According to GW (G0W0@PBE), ordered InSe0.5S0.5 (P-6m2) (remark: doubtful: differences from other cells or methods may come from unequal k-meshes, smearings or other settings) has a theoretical band gap of 1.08 eV.
At the DFT (PBE) level, IrRuNa4O6 (C2) (uniaxial strain ∥ [100]: +1%) shows a net moment of 0.25 μB per atom.